thermal ALD cycle IrH(PF3)4 → purge → Al(CH3)3 → purge for IrAl on the Al/Ir-terminated (110) surface of IrAl, doses: 10 Pa for 2 s then 100 Pa for 10 s, with 5 s purges
functional: a mean-field microkinetic model on optB88-vdW//rev-vdW-DF2 (worse than guessing on published processes)
remark: this model missed its lab check; growth from the precursor alone may be false; saturation is unsure, as dense layers rebuild the surface; no growth of IrAl, with solid C favoured; that may be false, as this functional puts deposition too far uphill; not yet steady
net Al growth per cycle at 300 °C: 0.017 atoms/nm²
net Ir growth per cycle at 300 °C: 0.00 atoms/nm²
net Al growth per cycle at 400 °C: 0.034 atoms/nm²
net Ir growth per cycle at 400 °C: 0.00 atoms/nm²

a-InGaZnO4 (cooling rate 3 K/ps), O atom (bonded to 2 In, 1 Ga and 1 Zn; 3.32 Å from the defect) at interstitial H (charge -1; as H on metal; nearest metals In at 1.8 Å, Ga at 2.1 Å, Ga at 2.6 Å, Ga at 2.8 Å and Ga at 2.8 Å)
functional: r2SCAN
remark: not checked against measurements; a learned potential made the glass; usually not the lowest form at this charge; includes a lasting rearrangement of the glass; without the cell's charged background, about 0.2 eV higher per unit of positive charge; with the core hole its sign may differ
O 1s binding energy shift in the initial-state approximation, relative to the O mean in the pristine film: 0.67 eV
initial-state O 1s core-level binding energy shift relative to the same atom in the defect-free structure: -0.01 eV

gas-phase dissociation MoO2(OMe)⁺ → MoO(OMe)⁺ + O
functional: ωB97M-V//ωB97X-D3(BJ)
remark: not checked against measurements
0 K dissociation energy: 5.08 eV

Si46N32C26H28 model of a-SiCN:H at 21 at% H, one Ne atom
functional: rev-vdW-DF2 on r2SCAN+rVV10 geometries
remark: not checked against measurements; the glass is a bond-switching model; in some cells the top is approximate, as no saddle converged, or counted from a lower form of the glass
migration barrier from the lowest-energy site to the highest saddle point on the most favorable path through the glass, median across 5 simulation cells: 1.24 eV

cubic BAs (F-43m, no. 216), H_As, charge state 0, optimized geometry with off-center H, 1E20 defects/cc
functional: r2SCAN + T-matrix and Boltzmann transport
remark: this method missed its lab check
average inverse relaxation time for phonon-defect scattering at 1.5 THz (mass term only): 0.20 ns⁻¹
average inverse relaxation time for phonon-defect scattering at 2 THz (mass term only): 0.59 ns⁻¹
average inverse relaxation time for phonon-defect scattering at 3 THz (mass term only): 2.7 ns⁻¹
average inverse relaxation time for phonon-defect scattering at 4 THz (mass term only): 8.3 ns⁻¹
average inverse relaxation time for phonon-defect scattering at 6 THz (mass term only): 40 ns⁻¹
average inverse relaxation time for phonon-defect scattering at 8 THz (mass term only): 65 ns⁻¹

the reaction Rh(CH2CHCH)(CO)2* → Rh(CO)2* + CH2CHCH* on Al/Rh-terminated RhAl(110)
functional: rev-vdW-DF2
remark: this method puts whole depositions too far uphill
reaction energy with each species adsorbed separately: 0.20 eV

MoOCl4 adsorbed on bare RuO2(110), coverage 0.85 per nm², reacted: split into MoOCl3 (on O and Ru) and Cl (on Ru), 1 Mo-Cl bond opened
functional: vdW-DF2
remark: the same calculation in r2SCAN+rVV10 missed its lab check; other products may be lower
adsorption energy of the reacted state relative to the gas-phase molecule (negative if exothermic): -2.95 eV

H-terminated Si(111), reaction SiH3(g) + H* → SiH4(g) (abstraction by a radical) at a surface Si atom, calculated in a cell of 1.15 square nanometers
functional: r2SCAN+rVV10
zero-point vibrational energy (ZPVE) correction to the adsorption energy prior to reaction: 0.02 eV
ZPE correction to the reaction energy from separated reactants to separated products: 0.06 eV

(Lu,Ta)-codoped Hf0.5Zr0.5O2 in the non-polar Pbcn phase, with Lu on 12.5% and Ta on 12.5% of cation sites, zero external stress, random alloy modelled by one Hf12Zr12Lu4Ta4O64 SQS
functional: r2SCAN
remark: not checked against measurements
relative energy (polar Pca2_1 phase = 0): 20.4 meV per formula unit

bare β-Si3N4(0001), etch step *NH + HCl(g) → Cl (on 1 Si) + *NH-H (HCl splitting its H-Cl bond; once the site has reacted with 1 HCl), 1.50 nm² cell
functional: HSE06-D3(BJ)//r2SCAN+rVV10
remark: not checked against measurements; the surface is metastable, as it has a lower form
energy of adsorption before reaction (negative = favourable): -0.80 eV
energy of the product state with respect to the non-interacting reactants: -2.15 eV

the gas-phase reaction RhCp(cod) + NH3 → Rh(NH2)(cod) + CpH, cod: 1,5-cyclooctadiene
functional: ωB97M(2)//PBE0-D3(BJ)
remark: not checked against measurements
heat of reaction at 298 K (ΔH, negative if exothermic): 236.7 kJ/mol

La-doped antipolar orthorhombic Pbca Hf0.5Zr0.5O2 with 6.25% La on the cation sites and 1.56% charge-compensating O vacancies on the O sites, lattice-matched to the polar phase's (111) plane under +2% biaxial strain, own minimum-energy orientation, cation disorder from a single Hf15Zr15La2O63 SQS
functional: PBEsol
remark: not checked against measurements
energy relative to the polar orthorhombic Pca2_1 film: -7.5 meV per formula unit